First-principles data

tetragonal MnAu<sub>4</sub>Ag(1 0 1) slab (P4/mmm, No. 123), d<sub>slab</sub> = 12.5 Å
functional: r2SCAN+rVV10
remark: not the ground state; doubtful
spin polarization near the Fermi level: -8.88 %